First-principles data

chalcopyrite MgGeP₂ / an optimally tuned hybrid (PBE-based) / tuned share of exact exchange at short range: 23.0 % / spread of the Wannier function that it's tuned on: 2.94 Å²